DFT results

Al5CoNiRu3 [P4mm, no. 99], pressure: 4 GPa by TM -> DOS near EF (about ±0.2 eV) 0.535 states/eV per atom
AuCu4 [I4/mmm, no. 139] by HSE12s -> DOS near EF (about ±0.2 eV) 0.219 states/eV per atom